Computed values

According to HSE06 hybrid DFT, the (11-20) surface of BaGa5 (P6/mmm) (9.1 Å film) (remark: doubtful: it includes the strain energy of another functional's geometry) has a surface formation energy of 0.56 J/m².